Computed values

r²SCAN gives BaTaNbO6 [Cm] (-0.75% uniaxial strain along [001]) an energy relative to the unstrained structure of 0.363 meV per atom and a uniaxial normal stress (compression negative) of -0.999 GPa.